Formula & Space group & Case & Functional & Remark & Energy relative to the most stable step site [eV] \\
\hline
Ru & P63/mmc & adsorbed atomic C on the (0001) surface, unreconstructed, with the A step (close-packed, with a square microfacet), on the vicinal (01-19) surface with terraces 10.5 Å wide on average, between A and B steps in turn, one C per 8.1 Å of step, with C at the step, in an fcc hollow, bonded to 2 Ru of the terrace and 1 Ru of the step's edge & DFT-PBEsol & not checked against measurements; on a coarse k-mesh; may be a saddle & 1.18 \\
Mo & Im-3m & adsorbed atomic H on the (110) surface, unreconstructed, with the step along [1-11], on the vicinal (5 4 -1) surface with terraces 11.5 Å wide, one H per 8.1 Å of step, with H at the step, bonded to 2 Mo of the terrace and 1 Mo of the step's foot & DFT-PBEsol & not checked against measurements; on a coarse k-mesh; may be a saddle & 0.12 \\